Calculated properties

Within LDA, Sc2Cu5NiGe (Cm) (remark: doubtful: it includes the strain energy of another functional's geometry) is found to have an alloy formation enthalpy from the C2/m parent compounds Sc2Ni6Ge and Sc2Cu6Ge of -10.73 meV/atom.